Simulation summary

r2SCAN+D3(BJ) predicts that Se in Pmma (-3% biaxial strain in the (001) plane) has a lattice constant a of 8.035 Å, a lattice constant b of 2.619 Å, a lattice constant c of 4.370 Å, a density of 5.704 g/cm³, a mean distance to the nearest neighbour of 2.606 Å and a shortest distance from Se to its first shell of neighbours of 2.606 Å. Measurements on unstrained Se (hexagonal chains, P3121) find a density of 4.81 g/cm³ (298 K).
PBE gives SrV2Hg2 in C2/m a lattice constant a of 9.970 Å, a lattice constant b of 5.402 Å, a lattice constant c of 9.692 Å and a β of the conventional cell of 117.1 °.
rev-vdW-DF2 gives BaGeF4 in P4/nmm a lattice constant a of 4.299 Å, a lattice constant c of 10.40 Å, a density of 4.942 g/cm³ and a mean distance to the nearest neighbour of 2.248 Å.
LDA predicts that a sheet of Nb2CS2 has a lattice constant a of 3.225 Å, a mean distance to the nearest neighbour of 2.313 Å, a height between the outermost atoms of 5.621 Å, a shortest distance from S to its first shell of neighbours of 2.474 Å and a longest distance from S to its first shell of neighbours of 2.474 Å.
PBE predicts that 4H-SiC ((0001) in-plane biaxial strain of -2.4%) has a lattice constant a of 3.020 Å, a lattice constant c of 10.18 Å, a density of 3.314 g/cm³, a mean distance to the nearest neighbour of 1.861 Å, a shortest distance from Si to its first shell of neighbours of 1.860 Å and a longest distance from Si to its first shell of neighbours of 1.897 Å. Measurements on unstrained SiC (4H, P63mc) find a = 3.079, c = 10.073 Å and a density of 3.2 g/cm³.
PBE gives HfGeZr2O8 in P1 (uniaxial strain ∥ [100]: +0.75%) a lattice constant a of 5.112 Å, a lattice constant b of 5.105 Å, a lattice constant c of 5.389 Å, a density of 6.705 g/cm³, a mean distance to the nearest neighbour of 1.965 Å and a shortest distance from Ge to its first shell of neighbours of 1.831 Å.
PBE gives AgLiTaNbO6 in R3 (uniaxial strain ∥ [0001]: +2%) a lattice constant a of 5.404 Å, a lattice constant c of 14.34 Å, a density of 6.657 g/cm³, a mean distance to the nearest neighbour of 1.975 Å, a shortest distance from Li to its first shell of neighbours of 2.140 Å and a longest distance from Li to its first shell of neighbours of 2.336 Å.
PBEsol predicts that AgCu2Sn in Pmn2_1 ((001) in-plane biaxial strain of -0.5%) has a lattice constant a of 4.415 Å, a lattice constant b of 5.000 Å, a lattice constant c of 5.545 Å, a density of 9.596 g/cm³, a mean distance to the nearest neighbour of 2.702 Å and a shortest distance from Cu to its first shell of neighbours of 2.684 Å.
LDA gives Mg2ZnO3 in P3m1 a lattice constant a of 3.239 Å, a lattice constant c of 15.16 Å, a density of 3.908 g/cm³, a mean distance to the nearest neighbour of 1.952 Å, a shortest distance from O to its first shell of neighbours of 1.942 Å and a longest distance from O to its first shell of neighbours of 1.973 Å.
r²SCAN predicts that Sr2HfZrO6 in Fm-3m (at p = 3 GPa) has a lattice constant a of 8.211 Å, a density of 6.491 g/cm³, a mean distance to the nearest neighbour of 2.216 Å and a mean distance from the Zr site to its 6 nearest neighbours of 2.064 Å.
r²SCAN predicts that ordered Ge0.125Si0.875 in C2/m ((010) in-plane biaxial strain of +1.5%) has a lattice constant a of 25.70 Å, a lattice constant b of 3.841 Å, a lattice constant c of 6.795 Å, a density of 2.676 g/cm³, a mean distance to the nearest neighbour of 2.374 Å and a shortest distance from Ge to its first shell of neighbours of 2.396 Å.
r²SCAN predicts that ordered Si1.5Ge0.5C in Cm ((001) in-plane biaxial strain of +0.75%) has a lattice constant a of 12.19 Å, a lattice constant b of 3.318 Å, a lattice constant c of 8.254 Å, a density of 3.748 g/cm³, a mean distance to the nearest neighbour of 1.981 Å and a shortest distance from Si to its first shell of neighbours of 1.876 Å.
PBEsol predicts that Co2ZrSnH6 in Amm2 has a lattice constant a of 4.494 Å, a lattice constant b of 3.390 Å, a lattice constant c of 11.09 Å, a density of 6.564 g/cm³, a mean distance to the nearest neighbour of 1.719 Å and a shortest distance from H to its first shell of neighbours of 1.547 Å.
PBE+D3(BJ) predicts that ordered GaSe0.5S0.5 in P6_3mc ((0001) in-plane biaxial strain of +0.75%) has a lattice constant a of 3.707 Å, a lattice constant c of 15.62 Å, a density of 4.475 g/cm³, a mean distance to the nearest neighbour of 2.415 Å, a shortest distance from Se to its first shell of neighbours of 2.456 Å and a longest distance from Se to its first shell of neighbours of 2.456 Å.
PBEsol predicts that CrFe4 in C2/m (+3.6% uniaxial strain along [001]) (remark: doubtful) has a lattice constant a of 11.47 Å, a lattice constant b of 3.922 Å, a lattice constant c of 2.506 Å, a density of 8.199 g/cm³, a mean distance to the nearest neighbour of 2.413 Å and a shortest distance from Cr to its first shell of neighbours of 2.413 Å.
LDA predicts that Hf2AlTiC4 in Pmmm (uniaxial strain ∥ [100]: +1%) has a lattice constant a of 3.187 Å, a lattice constant b of 4.389 Å, a lattice constant c of 6.318 Å, a density of 9.017 g/cm³, a mean distance to the nearest neighbour of 2.195 Å and a shortest distance from Hf to its first shell of neighbours of 2.196 Å.